First-principles data

Within PET-OMat-S (machine-learned potential), Hg4MgSTe4 in Imm2 is found to have a Voigt–Reuss–Hill shear modulus of 13.86 GPa, a VRH Young's modulus of 36.77 GPa, an isotropic Poisson ratio (VRH) of 0.326, a polycrystalline longitudinal sound velocity of 2.834 km s⁻¹, a polycrystalline transverse sound velocity of 1.439 km s⁻¹ and a Debye temperature from elastic wave velocities of 148.3 K.

AuIr2Mg6 in P-3m1 was studied in r2SCAN, where its electronic density of states near the Fermi level (within about 0.2 eV) equals 0.386 states/eV per atom.

Ba2Cu3S5 in Cmmm was studied in r2SCAN, where its electronic density of states near the Fermi level (within about 0.2 eV) equals 0.320 states/eV per atom.

AgCuSnZr in F-43m was studied in HSE06, where its volume per atom equals 18.2 Å³/atom.

Within r2SCAN, AlBiHK in P3m1 is found to have a maximum zone-centre vibrational frequency of the computational cell of 1602 cm⁻¹.

MgAu2SnSe3Te in Cm was studied in sX-LDA, where its volume per atom equals 27.3 Å³/atom.

indium orthovanadate-V (under biaxial strain of +1.5% in the (001) plane) was studied in PBEsol, where its strain energy equals 3.990 meV atom⁻¹ and its mean biaxial stress (tension positive) equals 3.795 GPa.

AuBa2 in Fm-3m was studied in SevenNet-0 (machine-learned potential) (remark: without LO-TO splitting), where its highest-frequency Γ mode without LO–TO splitting equals 67 cm⁻¹.